First-principles data

ScCuZnAl (F4̄3m) was studied in PBEsol, where its elastic stiffness c44 equals 76.51 GPa, its ħω_p (directional average) equals 5.763 eV, its orientation-averaged ρλ product equals 11.93 10⁻¹⁶ Ω m², its VRH Poisson's ratio equals 0.290, its v_L (polycrystal) equals 5.643 km s⁻¹ and its polycrystalline transverse sound velocity equals 3.070 km s⁻¹.
Within HSE06, Sc₃AgAl₂ (P4/mmm) is found to have an elastic stiffness c44 of 78.46 GPa, a VRH Poisson's ratio of 0.284, a v_L (polycrystal) of 5.713 km s⁻¹, a polycrystalline transverse sound velocity of 3.135 km s⁻¹ and a θ_D^el of 385.6 K.
KLi₂Sb (R3̄m) was studied in MACE-MPA-0+D3(BJ) (machine-learned potential), where its elastic stiffness c44 equals 7.91 GPa, its VRH Poisson's ratio equals 0.206, its v_L (polycrystal) equals 3.885 km s⁻¹, its polycrystalline transverse sound velocity equals 2.365 km s⁻¹ and its θ_D^el equals 261.9 K.
Within PET-OMAD-S (machine-learned potential), TiRuAl2 (P4/mmm) is found to have an elastic stiffness c44 of 96.42 GPa, a VRH Poisson's ratio of 0.268, a v_L (polycrystal) of 6.321 km s⁻¹, a polycrystalline transverse sound velocity of 3.559 km s⁻¹ and a θ_D^el of 481.4 K.
RbNaAl₂Si₂ (P4mm) was studied in PET-OMat-S (machine-learned potential), where its elastic stiffness c44 equals 7.02 GPa, its VRH Poisson's ratio equals 0.216, its v_L (polycrystal) equals 3.484 km s⁻¹, its polycrystalline transverse sound velocity equals 2.098 km s⁻¹ and its θ_D^el equals 233.4 K.
Within PBEsol, Ga₇N₂P₄As (R3m) is found to have an elastic stiffness c44 of 46.40 GPa, a VRH Poisson's ratio of 0.277, an estimated Vickers hardness (empirical correlation) of 7.372 GPa, a v_L (polycrystal) of 5.773 km s⁻¹, a polycrystalline transverse sound velocity of 3.208 km s⁻¹ and a θ_D^el of 406.8 K.
Within Stillinger-Weber (force field), Hg₄Cd₃Se₂Te₅ (R3m) is found to have an elastic stiffness c44 of 16.26 GPa, a VRH Poisson's ratio of 0.322, a v_L (polycrystal) of 3.109 km s⁻¹, a polycrystalline transverse sound velocity of 1.592 km s⁻¹ and a θ_D^el of 167.1 K.
Within PBEsol, IrPdSi (F-43m) is found to have an elastic stiffness c44 of 59.49 GPa, a ħω_p (directional average) of 7.079 eV, an orientation-averaged ρλ product of 9.264 10⁻¹⁶ Ω m², a VRH Poisson's ratio of 0.338, a v_L (polycrystal) of 5.288 km s⁻¹ and a polycrystalline transverse sound velocity of 2.615 km s⁻¹.
Within PET-OMat-S (machine-learned potential), CsNaMg₂As₂ (P4mm) is found to have an elastic stiffness c44 of 4.98 GPa, a VRH Poisson's ratio of 0.268, a v_L (polycrystal) of 3.222 km s⁻¹, a polycrystalline transverse sound velocity of 1.814 km s⁻¹ and a θ_D^el of 193.8 K.
Cd4ZnSe2Te3 (R3m) was studied in PET-MAD-S 1.6+D3(BJ) (machine-learned potential), where its elastic stiffness c44 equals 12.32 GPa, its VRH Poisson's ratio equals 0.347, its v_L (polycrystal) equals 3.374 km s⁻¹, its polycrystalline transverse sound velocity equals 1.633 km s⁻¹ and its θ_D^el equals 174.5 K.
Within PET-OMAD-S+D3(BJ) (machine-learned potential), Cd2Zn3SeTe4 (R3m) is found to have an elastic stiffness c44 of 15.40 GPa, a VRH Poisson's ratio of 0.344, a v_L (polycrystal) of 3.576 km s⁻¹, a polycrystalline transverse sound velocity of 1.746 km s⁻¹ and a θ_D^el of 191.8 K.
Within SevenNet-0 (machine-learned potential), SrLaAg₂Sn₂ (P3̄m1) is found to have an elastic stiffness c44 of 15.70 GPa, a VRH Poisson's ratio of 0.326, a v_L (polycrystal) of 3.272 km s⁻¹, a polycrystalline transverse sound velocity of 1.663 km s⁻¹ and a θ_D^el of 182.5 K.